DFT results

| crystal | case | method | remark | decadic logarithm of the reactive sticking coefficient at 300 °C in the absence of blocking by the layer |
|---|---|---|---|---|
| dissociation of adsorbed HCl into adsorbed Cl and H on the Si-terminated Mo$_{3}$Si(110) surface precovered with 11.8 N per nm² | cell cross-section 1.35 nm^2 | harmonic transition-state theory on RPBE//rev-vdW-DF2 | the layer has a lower arrangement that the search missed; the surface itself rearranges; counts from the reactant's rearranged layer; the top may be too high, as its layer is in a higher form than the reactant's; may include a further rebuilding of the surface; the barrier may be far too high, as the top wasn't joined to the reactant; any barrier to entering the layer is left out; no saddle, as the path falls straight to the products | -5.7 |